GdGaO3 [Pm-3m] | mBEEF | formation energy per atom: -2.69 eV/atom
Ti3NbRu3Co [P4mm] | DFT-HSE06 | net magnetic moment μ: 0.24 μB per atom